Simulation summary

Calculations on ScAgSe2 (space group P-3m1) (+1.5% biaxial strain in the (0001) plane) with GLLB-SC yield a directional harmonic mean hole mass ⟨1/mh*⟩⁻¹ of 0.307 m₀.

With WC, we obtain for CsAu (cesium auride) (space group Pm3̄m) ((110) biaxial strain, ε∥ = +2.4%, ε⊥ = 0) a directional harmonic mean hole mass ⟨1/mh*⟩⁻¹ of 0.135 m₀.

Calculations on KAs₄O₆Br (space group P6/mmm) (same cell size and shape as KAs₄O₆Cl) with DFT (r2SCAN) yield a directional harmonic mean hole mass ⟨1/mh*⟩⁻¹ of 1.053 m₀.

Calculations on AlBN₂ (space group P4̄m2) with DFT (LDA) (remark: doubtful) yield a directional harmonic mean hole mass ⟨1/mh*⟩⁻¹ of 0.721 m₀.

Calculations on Ca3NSb (space group Pm-3m) with r²SCAN+rVV10 yield a directional harmonic mean hole mass ⟨1/mh*⟩⁻¹ of 0.205 m₀.

Calculations on vacancy-ordered double perovskite Cs2SnCl6 (space group Fm-3m) (+0.5% biaxial strain in the (001) plane) with DFT (r2SCAN) (remark: doubtful) yield a directional harmonic mean hole mass ⟨1/mh*⟩⁻¹ of 1.901 m₀.

Calculations on ordered Cd₀.₅Zn₀.₅S (space group P4̄m2) with DFT (LDA) yield a directional harmonic mean hole mass ⟨1/mh*⟩⁻¹ of 0.285 m₀.

With DFT (PBEsol), we obtain for Al₄NAs₃ (space group I4̄2m) (remark: doubtful) a directional harmonic mean hole mass ⟨1/mh*⟩⁻¹ of 0.567 m₀.

With vdW-DF-C09, we obtain for β-sodium azide (initial structure: R3̄m) a directional harmonic mean hole mass ⟨1/mh*⟩⁻¹ of 2.048 m₀, a C11 of 35.00 GPa, a C12 of 14.59 GPa, a C13 of 22.49 GPa and a C33 of 105.0 GPa.

Calculations on rutile tin dioxide (space group P4₂/mnm) with PBEsol+SOC yield a directional harmonic mean hole mass ⟨1/mh*⟩⁻¹ of 1.382 m₀.

With DFT (PBEsol), we obtain for GaBNP (space group P3m1) a directional harmonic mean hole mass ⟨1/mh*⟩⁻¹ of 0.393 m₀, a modulus of rigidity (Hill average) of 119.2 GPa, a Young's modulus E in the Hill approximation of 288.9 GPa, a C11 of 352.2 GPa and a C12 of 79.93 GPa.

Calculations on KO₃Br (space group R3m) ((0001) biaxial strain, ε∥ = +3.6%, ε⊥ = 0) with GLLB-SC yield a directional harmonic mean hole mass ⟨1/mh*⟩⁻¹ of 1.841 m₀.